DFT results

CuGa2InO4 in P-1, no. 2, O-site Br (Br_O) (site 2 of 4), sublattice concentration 1/16 by r2SCAN+rVV10 → mean density of states in a window of roughly ±0.4 eV centred on E_F 0.106 states/eV per atom
TiMoAlN in P63mc, Sb substituting for Mo, 1 in 8 by DFT (PBEsol) → mean density of states in a window of roughly ±0.4 eV centred on E_F 0.602 states/eV per atom